First-principles data

[GGA-PBEsol] CaRhPdGe2 (I-4m2) (remark: without LO-TO splitting): ω_max(Γ) = 250 cm-1
[Stillinger-Weber (force field)] Cd2Zn2Hg2S3Se3 (P1), P1 order with 50% unlike pairs: volume per atom = 24.6 Å3/atom
[r²SCAN] CuMoO4 (Cmcm), uniaxial strain ∥ [100]: +2.4%, transverse dimensions constant: maximum local spin moment = 0.689 Bohr magnetons, strain energy = 4.509 meV atom⁻¹, uniaxial stress (tension positive) = 5.059 GPa
[GLLB-SC] Na2Ta2Se3S (P3m1), +2% biaxial strain parallel to (0001), zero out-of-plane strain (remark: doubtful): conduction-band effective mass = 0.61 m₀